Computed values

With LAK on r2SCAN geometries, we obtain for an O atom (bonded to 2 In and 1 Ga; 3.00 Å from the defect) at interstitial H (charge -1; as a hydroxyl; nearest metals Zn at 2.4 Å, Zn at 2.5 Å, In at 2.6 Å, Zn at 3.0 Å and Ga at 3.4 Å) in amorphous InGaZnO$_4$ (remark: such values missed their lab check; a learned potential made the glass; metals trap two of the electrons, and in HSE06 such forms are almost never as stable as charge +1) a nuclear quadrupole coupling constant C_Q of ¹⁷O of 3.52 MHz.